PBEsol run on KIrS2 (P-3m1, trigonal) finished: formation energy = -0.77 eV per atom
WC run on MgGa8 (I4/mmm, tetragonal) (remark: doubtful: it includes the strain energy of another functional's geometry) finished: formation energy = -0.04 eV per atom
HSE06 run on Ag5RhCo6Al4 (Fmm2, orthorhombic) (remark: doubtful: it includes the strain energy of another functional's geometry) finished: formation energy = -0.15 eV per atom
HSE06 run on WMoPt4 (P4/mmm) (remark: doubtful: it includes the strain energy of another functional's geometry) finished: formation energy = -0.35 eV per atom
SevenNet-l3i5+D3(BJ) (machine-learned potential) run on Na2ZrTeO6 (R-3) finished: formation energy = -2.11 eV per atom
PET-OMat-S (machine-learned potential) run on Au8Sn (I4/mmm, tetragonal) finished: formation energy = -0.03 eV per atom
HSE06 run on NiAg3Cu2Al8 (Pm) finished: formation energy = -0.10 eV per atom
PBEsol run on Co3NiAl3 (R3m, rhombohedral) finished: formation energy = -0.07 eV per atom
PET-OMAD-S (machine-learned potential) run on RuPt8 (I4/mmm, tetragonal) finished: formation energy = 0.01 eV per atom
PBEsol run on BiAs7Se12 (Pm, monoclinic) finished: formation energy = -0.13 eV per atom
MS0 run on ordered Zr0.5Ti0.5Si2 (Pmma, orthorhombic) (remark: doubtful: it includes the strain energy of another functional's geometry) finished: formation energy = -0.42 eV per atom
PBEsol run on Pb4SnS4Te (R3m, rhombohedral) finished: formation energy = -0.49 eV per atom
r2SCAN+SOC run on CaIn2Ir4Sn4 (I-42m, tetragonal) (remark: doubtful: it includes the strain energy of another functional's geometry) finished: formation energy = -0.45 eV per atom
MS2 run on HfSeTe (F-43m, cubic) (remark: doubtful: it includes the strain energy of another functional's geometry) finished: formation energy = -1.06 eV per atom
MS0 run on InGaAl4Se6 (Cm) (remark: doubtful: it includes the strain energy of another functional's geometry) finished: formation energy = -0.73 eV per atom
optB88-vdW run on Cs2CuAuCl6 (I4/mmm, tetragonal) (remark: doubtful: it includes the strain energy of another functional's geometry) finished: formation energy = -1.36 eV per atom
PET-OMat-S (machine-learned potential) run on Sc2Ni6Si (P-3m1, trigonal) finished: formation energy = -0.54 eV per atom
HSE06 run on Ba2Ca4AlPb (P-1) (remark: doubtful: it includes the strain energy of another functional's geometry) finished: formation energy = -0.29 eV per atom
r2SCAN run on FeNb2S6 (C2/m, monoclinic) (remark: doubtful: it includes the strain energy of another functional's geometry) finished: formation energy = -0.95 eV per atom
PBEsol run on Cu4Rh2TiAl5 (I4/mmm, tetragonal) finished: formation energy = -0.52 eV per atom
PBEsol run on HfZr6N7 (I4/mmm) finished: formation energy = -1.93 eV per atom
HSE06 run on RhNi3Si2 (Pmc21) (remark: doubtful: it includes the strain energy of another functional's geometry) finished: formation energy = -0.73 eV per atom
MACE-MPA-0 (machine-learned potential) run on CaSnS2 (P4/nmm, tetragonal) finished: formation energy = -1.27 eV per atom
r2SCAN+SOC run on Mg3Rh2Zn4 (C2/m, monoclinic) (remark: doubtful: it includes the strain energy of another functional's geometry) finished: formation energy = -0.35 eV per atom
PBEsol run on GaAl3AsP2Bi (Cm, monoclinic) finished: formation energy = -0.26 eV per atom
r2SCAN run on CoTeBr (Pmmn, orthorhombic), free-standing 2D crystal, 1L (remark: doubtful: it includes the strain energy of another functional's geometry) finished: formation energy = -0.34 eV per atom
LDA run on Y3Au2Al3 (P-62m, hexagonal) (remark: doubtful: it includes the strain energy of another functional's geometry) finished: formation energy = -0.64 eV per atom
r2SCAN run on KAg3ZrSe4 (P-43m) finished: formation energy = -0.86 eV per atom
PBEsol run on Ba3Mg2 (P4/mmm, tetragonal) finished: formation energy = -0.05 eV per atom
PET-OMAD-S (machine-learned potential) run on MoW8Ir3Pt3Al9 (P1, triclinic) finished: formation energy = -0.17 eV per atom
SevenNet-l3i5 (machine-learned potential) run on RhPt3 (R-3m, rhombohedral) finished: formation energy = 0.00 eV per atom
BEEF-vdW run on Sr4Zn8SnGeSi6 (I-42m) (remark: doubtful: it includes the strain energy of another functional's geometry) finished: formation energy = -0.26 eV per atom